SiOCH model surface of methylated a-SiO2 (2.8 Si-CH3/nm², 1.4 OH/nm²), CF3COOH adsorbed, 1.45 nm² supercell, gas pressure 10 Pa | transition-state theory on ωB97M-V//r²SCAN+rVV10 (remark: not checked against measurements; one patch of a glass that a learned potential made; the slab may have a lower form) | common logarithm of the fraction of sites occupied by the intact molecule at equilibrium at 250 °C, disregarding reactions: -6.5